DFT results

With DFT (r2SCAN), we obtain for neutral V_As (site 2 of 3) in Al4As3Ga2Sb3 in Pm, No. 6 (24-atom cell, μi = μi(pure element)) a defect formation enthalpy ΔHf of 3.88 eV.
Calculations on neutral V_O (site 1 of 5) in O2Si in Cmc21, No. 36 (24-site supercell, μ_O at the O-rich limit) with hybrid DFT (HSE06) yield a defect formation enthalpy ΔHf of 5.17 eV.
Calculations on a neutral N interstitial in WMo3N2 in P-4m2 (24-atom cell, from the pure elements) with DFT (r2SCAN) yield a defect formation enthalpy ΔHf of -0.47 eV.
Calculations on a neutral Ta-on-Pb antisite in Pb2AlTaO6 in R-3 (40-atom cell, from the pure elements) with hybrid DFT (HSE06) (remark: doubtful: it includes the strain energy of another functional's geometry) yield a defect formation enthalpy ΔHf of 2.93 eV.
Calculations on a neutral Y-on-Sc antisite (site 1 of 3) in Y2Sc3InN6 in C2 (36-atom cell, from the pure elements) with mBEEF (remark: doubtful: it includes the strain energy of another functional's geometry) yield a defect formation enthalpy ΔHf of 0.44 eV.
With hybrid DFT (HSE06), we obtain for a neutral He interstitial in PtAl8 in I4/mmm (27-atom cell, Al-rich) (remark: doubtful: it includes the strain energy of another functional's geometry) a defect formation enthalpy ΔHf of 3.83 eV.
With r2SCAN+D3(BJ), we obtain for neutral Zr_i in Se8Sn2TaZr in P2/m, No. 10 (36-atom cell, μi = μi(pure element)) a defect formation enthalpy ΔHf of -2.56 eV.
With PET-OMAD-S+D3(BJ) (machine-learned potential), we obtain for neutral V_Se (site 2 of 4) in Hg3S4Se4Zn5 in Pm, No. 6 (32-atom cell, μi = μi(pure element)) a defect formation enthalpy ΔHf of 1.75 eV.
With DFT (LDA), we obtain for a neutral Al vacancy (site 1 of 4) in Al4PAs3 in R3m (32-atom cell, from the pure elements) (remark: doubtful: it includes the strain energy of another functional's geometry) a defect formation enthalpy ΔHf of 4.71 eV.
With r2SCAN+D3(BJ), we obtain for neutral V_Te (site 1 of 2) in Cd5S6Te2Zn3 in R3m, No. 160 (48-atom cell, μi = μi(pure element)) (remark: doubtful: it includes the strain energy of another functional's geometry) a defect formation enthalpy ΔHf of 1.10 eV.
Calculations on neutral V_N (site 3 of 8) in Al7InN8 in Pm, No. 6 (32-atom cell, μi = μi(pure element)) with r2SCAN+D3(BJ) yield a defect formation enthalpy ΔHf of 4.69 eV.
Calculations on a neutral Na vacancy (site 2 of 2) in Na2TlInS4 in P2/m (32-atom cell, from the pure elements) with SevenNet-0+D3(BJ) (machine-learned potential) yield a defect formation enthalpy ΔHf of 2.82 eV.
Calculations on neutral V_Co in CoFe2Ni3 in Cmmm, No. 65 (36-atom cell, μi = μi(pure element)) with PET-OMat-S (machine-learned potential) yield a defect formation enthalpy ΔHf of 1.64 eV.
Calculations on a neutral Al-on-Sc antisite in CaScPt2Al in I-4m2 (25-atom cell, from the pure elements) with r2SCAN+rVV10 (remark: doubtful: it includes the strain energy of another functional's geometry) yield a defect formation enthalpy ΔHf of 0.20 eV.
With DFT (LDA), we obtain for neutral Fe_Co (14-fold site) in AlCoFe in P3m1, No. 156 (36-atom cell, μi = μi(pure element)) (remark: doubtful: it includes the strain energy of another functional's geometry) a defect formation enthalpy ΔHf of 0.38 eV.
With hybrid DFT (HSE06), we obtain for neutral V_Mg in Al3InMg2O8 in C2/m, No. 12 (28-atom cell, μi = μi(pure element)) (remark: doubtful: it includes the strain energy of another functional's geometry) a defect formation enthalpy ΔHf of 8.94 eV.